Calculated properties

## Rb2NiBr4Cl2 in I4/mmm, Ni-site Co, 1 out of 4
DFT (r2SCAN) results
cell parameter a: 7.129 angstrom
unit cell dimension c: 10.40 angstrom
mean dopant-site bond length (CN = 6): 2.359 angstrom
change in cell volume per atom: 0.140 %

## Ba2RuIrGa6 in Fm-3m, Ru-site Ni, 1 out of 4
DFT (r2SCAN) results
cell parameter a: 9.645 angstrom
mean dopant-site bond length (CN = 6): 2.329 angstrom
change in cell volume per atom: -0.947 %

## L1₁-ordered PtCu, Pt-site Pb, 1 out of 16
DFT (r2SCAN) results
cell parameter a: 2.746 angstrom
unit cell dimension c: 12.76 angstrom
mean dopant-site bond length (CN = 12): 2.762 angstrom
change in cell volume per atom: 2.017 %

## Ba6ZrO8 in I4/mmm
DFT (r2SCAN) results
cell parameter a: 7.618 angstrom
unit cell dimension c: 10.77 angstrom

## Sb2SSe2 in R3m, S-site As, 1 out of 7
r2SCAN+D3(BJ) results
cell parameter a: 3.976 angstrom
mean dopant-site bond length (CN = 3): 2.749 angstrom
change in cell volume per atom: -0.039 %

## SrMnF6 in R-3m, O substituting for F, 1 in 24
DFT (r2SCAN) results
remark: doubtful
cell parameter a: 7.116 angstrom
unit cell dimension c: 6.783 angstrom
average distance from the dopant site to its nearest neighbor: 1.731 angstrom
change in cell volume per atom: 0.084 %

## Hg2GeTe4 in I-4, Cd substituting for Hg (site 1 of 2), 1 in 10
DFT (r2SCAN) results
cell parameter a: 6.176 angstrom
unit cell dimension c: 12.33 angstrom
mean dopant-site bond length (CN = 4): 2.869 angstrom
change in cell volume per atom: -0.021 %

## Ta2V3Mo in R-3m, vanadium-site Zr, 1 out of 12
DFT (r2SCAN) results
cell parameter a: 5.133 angstrom
unit cell dimension c: 12.42 angstrom
mean dopant-site bond length (CN = 6): 2.637 angstrom
change in cell volume per atom: 2.221 %

## FeCoB2 in Amm2, Co-site Ni, +2% biaxial strain in the (100) plane (indexed on the ordered cell), 16.7% Ni doping
DFT-PBEsol results
cell parameter a: 2.941 angstrom
cell length b: 2.887 angstrom
unit cell dimension c: 7.401 angstrom
mean dopant-site bond length (CN = 7): 2.149 angstrom
change in cell volume per atom: 0.118 %

## BaIrGe in P4/nmm
DFT (r2SCAN) results
cell parameter a: 4.200 angstrom
unit cell dimension c: 10.03 angstrom

## AgCu9 in Cmmm
DFT (r2SCAN) results
cell parameter a: 3.653 angstrom
cell length b: 18.07 angstrom
unit cell dimension c: 3.652 angstrom

## AuAgC4N4 in P2/c
DFT (r2SCAN) results
cell parameter a: 6.072 angstrom
cell length b: 5.245 angstrom
unit cell dimension c: 13.07 angstrom

## ferroelectric LiTaO3 in R3c, Ta-site As, 1 out of 8
DFT (r2SCAN) results
cell parameter a: 5.103 angstrom
unit cell dimension c: 13.66 angstrom
mean dopant-site bond length (CN = 6): 1.874 angstrom
change in cell volume per atom: -2.461 %

## Co4Pd3Ni3 in P3m1, Pd-site Zn (site 3 of 3), 11.1% Zn doping
DFT-PBEsol results
cell parameter a: 2.573 angstrom
unit cell dimension c: 20.59 angstrom
mean dopant-site bond length (CN = 12): 2.639 angstrom
change in cell volume per atom: -0.580 %

## rhombohedral KNbO3, K-site Ta, 1 out of 7
DFT (r2SCAN) results
cell parameter a: 5.687 angstrom
unit cell dimension c: 6.990 angstrom
change in cell volume per atom: 1.000 %

## Ca2AgSi3 in Fmmm, Sn substituting for Si (site 2 of 2), 1 in 12
DFT (r2SCAN) results
cell parameter a: 8.383 angstrom
cell length b: 8.691 angstrom
unit cell dimension c: 14.51 angstrom
mean dopant-site bond length (CN = 3): 2.557 angstrom
change in cell volume per atom: 2.604 %

## Sr2Pd4ZnP3 in P-4m2
DFT (r2SCAN) results
cell parameter a: 4.300 angstrom
unit cell dimension c: 9.862 angstrom

## ordered Mg0.25Cd0.25Zn0.5Te in I-42m, Te-site Sb, 1 out of 16
DFT (r2SCAN) results
cell parameter a: 6.240 angstrom
unit cell dimension c: 12.90 angstrom
mean dopant-site bond length (CN = 4): 2.703 angstrom
change in cell volume per atom: -0.166 %

## Hf4SnS3Se7 in P3m1
r2SCAN+D3(BJ) results
cell parameter a: 3.726 angstrom
unit cell dimension c: 30.60 angstrom

## CaLa2Zn in Immm
DFT-PBEsol results
cell parameter a: 3.600 angstrom
cell length b: 5.395 angstrom
unit cell dimension c: 12.26 angstrom

## antiperovskite Ti3AlC, Al-site Ga, 1 out of 8
DFT (r2SCAN) results
cell parameter a: 4.164 angstrom
mean dopant-site bond length (CN = 12): 2.935 angstrom
change in cell volume per atom: -0.190 %

## ordered In0.75Al0.25N in Pmm2
DFT (r2SCAN) results
cell parameter a: 3.401 angstrom
cell length b: 6.873 angstrom
unit cell dimension c: 4.834 angstrom

## Ga2Al10SiAs5Sb6 in P3m1, middle pair
DFT (r2SCAN) results
cell parameter a: 8.343 angstrom
unit cell dimension c: 20.74 angstrom
minimum distance between the two silicon atoms: 5.809 angstrom

## Ca2ZnO3 in Cmc21
DFT (r2SCAN) results
cell parameter a: 11.25 angstrom
cell length b: 6.483 angstrom
unit cell dimension c: 4.831 angstrom